Compound & Case & Functional & Remark & ¹¹⁵In C_Q [MHz] \\
\hline
amorphous InGaZnO4 (cooled at 3 K/ps) & In atom (bonded to 4 O and 1 H; to 5 O without the defect; 1.83 Å from the defect) at interstitial H (charge -1; as H on metal; nearest metals Zn at 1.6 Å, In at 1.8 Å, In at 3.4 Å, In at 3.4 Å and Zn at 3.4 Å) & HSE06 on r²SCAN geometries & such values missed their lab check, which had only other elements; a learned potential made the glass; usually not the lowest form at this charge; includes a lasting rearrangement of the glass & 376 \\